Computed values

Compound & Symmetry & Method & Remark & Enthalpy of formation [eV/atom] & experimental value \\
\hline
tetragonal TiNiCu$_2$Al$_8$ & #89 & RPBE & doubtful: it includes the strain energy of another functional's geometry & -0.12 & - \\
triclinic Ge$_3$Se$_2$S$_4$ & #2 & r²SCAN+D3(BJ) & - & -0.29 & - \\
orthorhombic Mo$_2$GeSi$_3$ & #39 & DFT (PBEsol) & - & -0.49 & - \\
trigonal MgAg & #156 & SevenNet-0 (machine-learned potential) & - & -0.09 & MgAg (β-brass type): formation enthalpy -36.9 kJ/mol (273 K) \\
tetragonal BaCaZr$_2$O$_6$ & #123 & MACE-MPA-0 (machine-learned potential) & - & -3.30 & - \\
Al2PAs & Ima2 & DFT (PBE) & doubtful: it includes the strain energy of another functional's geometry & -0.56 & - \\
cubic HfCoSi & #216 & PET-OMat-S (machine-learned potential) & - & -0.58 & - \\
Sb4Ga3BN8 & Pm & rev-vdW-DF2 & doubtful: it includes the strain energy of another functional's geometry & 0.07 & - \\
rhombohedral Sc$_4$In$_3$N$_7$ & #160 & DFT (r2SCAN) & doubtful: it includes the strain energy of another functional's geometry & -1.23 & - \\
rhombohedral K$_4$PCl & #166 & PET-OMAD-S (machine-learned potential) & - & -0.75 & - \\
orthorhombic ZnHgH$_3$F & #38 & PBE+D3(BJ) & - & -0.21 & - \\
monoclinic LiAg$_5$Ge$_2$ & #6 & DFT (PBEsol) & - & -0.05 & - \\
monoclinic Hf$_4$Si$_3$Ge & #10 & DFT (PBE) & - & -0.45 & - \\
cubic Cu$_3$GaN & #221 & SevenNet-0 (machine-learned potential) & - & 0.22 & - \\
Pd3Ni3GeSi2 & P-6 & DFT (PBEsol) & - & -0.64 & - \\
rhombohedral Mg$_2$Cd$_2$HgTe$_5$ & #160 & DFT (PBEsol) & - & -0.50 & - \\